Simulation summary

At the ωB97M-V//r2SCAN+rVV10 level, the reaction O-H* + Hf(NMe2)4 → O-Hf(NMe2)3* + HNMe2 (Hf(NMe2)4 = tetrakis(dimethylamido)hafnium) at a full inhibitor layer of (dimethylamino)trimethylsilane (bound by SiMe3(NMe2) + H* → SiC3H9* + C2H7N; 3.0 per nm²), less one molecule per cell, on hydroxylated monoclinic ZrO2(-111), with 4.5 bridging OH per nm² (1.33 nm² cell) (remark: not checked against measurements) shows an apparent activation energy relative to the separated reactants of -0.51 eV, an activation barrier from the adsorbed state of 0.56 eV, a ΔETS, inhibited minus uninhibited surface, each at its best site of 2.12 eV, an E(adsorbed products) − E(separated reactants) of -1.40 eV and a ΔE, separated reactants → separated products of -1.32 eV.

According to ωB97X-D3(BJ), gas-phase protolytic ligand exchange between TiCl₄ and HN(CH₃)₂ forming Ti(N(CH₃)₂)Cl₃ and HCl has a ΔrS(298 K, 1 bar) of -3.0 J/(mol K) and a change in zero-point energy on reaction of -13.3 kJ/mol.

According to r2SCAN+rVV10, antipolar orthorhombic (Pbca) ZrO₂ where Al occupies 6.25% of the cation sites and the O sublattice has 1.56% compensating and 1.56% uncompensated vacancies (fully relaxed Zr₃₀Al₂O₆₂ supercell, one special quasi-random structure) has a mean net Bader charge of Al of 2.59 e, a mean net Bader charge of Zr of 2.64 e and a mean net Bader charge of O of -1.36 e.

According to ωB97M-V//ωB97X-D3(BJ), the gas-phase dissociation Mo(MeCp)(CO)(NO)⁺ → Mo(MeCp)(CO) + NO⁺ (remark: not checked against measurements; far from the other functionals; the double hybrid and the other functionals disagree; a ground state's spin is unsure) has a dissociation energy at 0 K of 5.45 eV.